Calculated properties

r2SCAN gives Sn substituting for Ga in AgCd2GaTe4 (I-42m) (1 in 4) a cell length a of 6.495 Å, a cell parameter along the c axis of 12.76 Å, a doped-site bond distance d_avg, averaged over the 4 nearest neighbours of 2.910 Å and a relative change in volume per atom of 2.098 %.

r2SCAN gives LaAg₂Al₃ (P6/mmm, No. 191) a cell length a of 5.600 Å and a cell parameter along the c axis of 4.384 Å.

r2SCAN gives a Ca_Ba center (10-fold site) in Ba₂GeBi₂ (C2/m, No. 12) (1 out of 12) a cell length a of 12.95 Å, a unit-cell parameter b of 4.591 Å, a cell parameter along the c axis of 13.44 Å, a doped-site bond distance d_avg, averaged over the 10 nearest neighbours of 3.707 Å and a relative change in volume per atom of -1.256 %.

r2SCAN gives a Ba_K center (site 1 of 2) in FrK₃Cl₄ (Cmmm, No. 65) (1 out of 12) a cell length a of 9.455 Å, a unit-cell parameter b of 13.22 Å, a cell parameter along the c axis of 4.613 Å, a doped-site bond distance d_avg, averaged over the 6 nearest neighbours of 3.070 Å and a relative change in volume per atom of 3.151 %.

r2SCAN predicts that a Li_Al center in Cr3Si-type triniobium aluminide (6.25% Li substitution) has a cell length a of 5.183 Å, a doped-site bond distance d_avg, averaged over the 12 nearest neighbours of 2.938 Å and a relative change in volume per atom of -0.073 %.

r2SCAN predicts that W substituting for Nb in NbRh (P4/mmm) (25% W) has a cell length a of 2.815 Å, a cell parameter along the c axis of 3.874 Å, a doped-site bond distance d_avg, averaged over the 12 nearest neighbours of 2.790 Å and a relative change in volume per atom of -1.840 %.

r2SCAN gives La₄SnSe₃ (I4/mmm, No. 139) a cell length a of 6.248 Å and a cell parameter along the c axis of 12.49 Å.

r2SCAN predicts that a Cu_Mg center in MgTiZn (P4/nmm, No. 129) (1 out of 8) has a cell length a of 3.144 Å, a cell parameter along the c axis of 10.25 Å, a doped-site bond distance d_avg, averaged over the 13 nearest neighbours of 2.954 Å and a relative change in volume per atom of -3.468 %.